Task: estimate the DD-r2SCAN result for Ni on Hf's site in monoclinic HfO2 in P21/c (net spin 1 μB at charge -1 and 2 μB at charge -2) (remark: the spin is unsure; such values missed their lab check).
Answer: emission bandwidth at 0 K for electron capture by a center of charge -1 0.62 eV